When monoclinic PdCa4Ba [P21/m, monoclinic] is calculated with DFT-r2SCAN, the ⟨q_Bader⟩(Ba) is 0.80 e, the ⟨q_Bader⟩(Ca) is 0.58 e and the ⟨q_Bader⟩(Pd) is -3.13 e. We ran r²SCAN+rVV10 shifted to the HSE06 gap on Li3BaSr2BiSb2 [Amm2] and found that its RI (long-wavelength limit) is 3.00, its electronic contribution to the dielectric constant is 9.02, its n(589 nm) is 3.92, its birefringence in the long-wavelength limit is 0.008, its Δn(589 nm) is 0.052 and its direct absorption onset at α = 1 μm⁻¹ is 1.61 eV. When rhombohedral Ga3Na3GeO8 [R-3m, rhombohedral] is calculated with DFT-r2SCAN, the energy separation between the two highest valence bands is 0.03 eV. We ran DFT-r2SCAN on La2Zn4GaAl3 [P-4m2] and found that its interband ε2 at 3 eV is 17 and its interband ε2 at 5 eV is 8.2.